Computed values

## [Ge(C6H4NO2)(OH)5]²⁻ in aqueous solution, octahedral, singlet, ligand bound by 1 carboxyl O; ligand, in any protonation state: picolinate
ωB97M-V/SMD//B3LYP-D4 with no outer waters results
ε_HOMO: -9.551 eV
E_LUMO (possibly a diffuse state): 0.762 eV
Gibbs energy of solvation in a continuum solvent: -890.3 kJ/mol
dipole moment about the center of mass: 19.03 D